Crystal & Case & Method & Remark & Result \\
\hline
reaction Al(Me-amd)* → Al* + Me-amd* on Al-terminated θ-CuAl2(001) precovered with 10.9 Al per nm² & 1.46 nm² cell, Me-amd: N,N'-dimethylacetamidinate & optB88-vdW//rev-vdW-DF2 & the same calculation in rev-vdW-DF2 missed its lab check on clean surfaces' barriers; the saddle has no imaginary mode on a rigid slab; the surface itself rearranges & transition-state energy relative to that on the clean surface, both referenced to the gas phase 0.08 eV \\
Ru at the Σ5 (310)[001] symmetric tilt grain boundary in fcc Cu & substituting for Cu, 4.95 solute atoms per nm² & PBEsol + Landauer transport & the same calculation in r2SCAN missed its lab check on pure metals' clean boundaries; what a magnetic solute adds depends strongly on the functional; the functionals differ on the solute's moment; may not be converged; its magnetic state is unsure & RA_doped − RA_clean 0.475 fΩ m²; RA product 0.627 fΩ m²; mean probability of electron backscattering at the interface 41.8 %; Landauer conductance per unit cross-sectional area 0.6672 ×10¹⁵ S/m² \\
unsupported (100) thin film of brookite-phase TiO₂ with 6 cation layers & indexed on a 9.2 × 5.4 × 5.1 Å cell, at -2% biaxial strain, bare & HSE06 on r²SCAN+rVV10 geometries & not checked against measurements; the k-mesh can miss a band edge & average ionization potential of the two surfaces 8.80 eV; electron affinity χ (two-surface average) 4.88 eV; theoretical energy band gap (counting any surface states) 3.93 eV \\
cubic diamond (C) & point defect Nb_C, charge +1, atom: C with 4 C at 1.51 to 1.59 Å and 1 Nb at 2.20 Å, 2.2 Å from the defect & HSE06 ΔSCF on r²SCAN geometries & such values missed their lab check & C 1s core-level shift relative to the perfect crystal 1.54 eV \\